Simulation summary

optB88-vdW gives the (100) surface of Sc3SnO [P4/mbm] (9.2 Å film) a calculated band gap of 0.00 eV.